First-principles data

Calculations on MgAu2Ga (space group P63/mmc) with PBEsol+SOC yield a ρ(300 K) of 9 micro-ohm cm.